orthorhombic RhV(100) surface (Cmmm), outermost layer a half-occupied layer of Rh, subsurface V / r²SCAN / vacuum work function: 4.04 eV
NiRhBO5 (Cc), (110) surface, ending in Ni over O / r²SCAN / vacuum work function: 6.67 eV
rhombohedral CuGeAsS(0001) surface (R3m), outermost layer Cu, subsurface S / r²SCAN / vacuum work function: 3.70 eV
hexagonal Co₃HfB₂(0001) surface (P6/mmm), outermost layer 3 Co, subsurface HfB₂ / r²SCAN / vacuum work function: 4.91 eV
hexagonal Ga₃Y₁₀Sb₃(0001) surface (P6̄2m), outermost layer Y₃Sb₃, subsurface 2 Y / r²SCAN / vacuum work function: 3.63 eV
rhombohedral CuGeAsSe(101̄1) surface (R3m), outermost layer Se, subsurface Ge / r²SCAN / vacuum work function: 5.24 eV
tetragonal CuTi₂(001) surface (I4/mmm), outermost layer Ti, subsurface Ti / r²SCAN / vacuum work function: 3.86 eV
orthorhombic Nb₅B₆(001) surface (Cmmm), outermost layer Nb₂B₄, subsurface Nb₃B₂ / r²SCAN / vacuum work function: 4.35 eV
hexagonal Ti₂Ge(101̄0) surface (P6̄2m), outermost layer Ti, subsurface Ge, Ti and Ti₂Ge / r²SCAN / vacuum work function: 3.97 eV
L12 MnPt3 (Pm-3m), (110) surface, ending in half a plane of MnPt over 2 Pt / r²SCAN / vacuum work function: 4.84 eV
tetragonal Zn₄SrGe₃(102) surface (P4/mmm), outermost layer Zn, subsurface Ge / r²SCAN / vacuum work function: 4.05 eV
Y2MgZn4 (C2/m), (010) surface, ending in Y2MgZn4 over Y2MgZn4 / r²SCAN / vacuum work function: 3.85 eV
orthorhombic CoTbC₂(111) surface (Amm2), outermost layer C, subsurface C and Tb / r²SCAN / vacuum work function: 3.78 eV
antiperovskite Co₃MgC(110) surface (Pm3̄m), outermost layer a half-occupied layer of Co, subsurface MgCoC / r²SCAN / vacuum work function: 4.35 eV
orthorhombic Al₁₀Ru₂Ca(111) surface (Cmcm), outermost layer 0.5 Ca (out of CaAl), subsurface 2 Al, Al, Al, 2 Al, Al, Al, 2 Ru, Al, Al, 2 Al, Al, Al, 2 Al, CaAl and Al / r²SCAN / vacuum work function: 3.81 eV
hexagonal InPdDy(112̄0) surface (P6̄2m), outermost layer 2 Dy, subsurface In / r²SCAN / vacuum work function: 3.50 eV